First-principles data

With r2SCAN+rVV10 with HSE06 band edges, we obtain for hexagonal aluminum nitride (10-10) grown on rhombohedral thallium bismuth sulfide (10-11) a hole barrier from AlN into TlBiS2 of -1.95 eV. With r2SCAN+rVV10 with HSE06 band edges, we obtain for cubic gallium antimonide (110) grown on tetragonal InGaAs2(112) [zincblende (110)], lattice match 2 (remark: not checked against measurements) a hole barrier from GaSb into InGaAs2 of 0.54 eV and an electron barrier from InGaAs2 into GaSb of 0.60 eV.